When V_Ge near the interface of HfO2 over SiO2 on Si0.5Ge0.5(001) biaxially strained to Si (IF 1, upper (001) Si0.5Ge0.5 face against SiO2, depth 1.7 Å in Si0.5Ge0.5, NN: 4 Si) is calculated with HSE06 (remark: one site in one model; the defect moves or rebonds away from this site; this method missed its lab check), the isotropic Si-29 hyperfine coupling constant of the atom with the largest spin density, charge state +1 is -256.7 MHz.